Simulation summary

At the harmonic transition-state theory on rev-vdW-DF2 level, the reaction Cu(P(CH3)3)(acac)* → Cu(acac)* + P(CH3)3* on Al-terminated θ-CuAl2(001) (acac: acetylacetonate) (remark: this method missed its lab check on barriers; a bond is so stretched that an adsorbate may be little more than its pieces; the barrier may be far too high, as the path may not begin at the reactant's lowest pose) shows a log10 of the forward rate coefficient in s⁻¹ at 200 °C of 5.5, a log10 of the forward rate coefficient in s⁻¹ at 300 °C of 6.7 and a log10 of the forward rate coefficient in s⁻¹ at 400 °C of 7.6.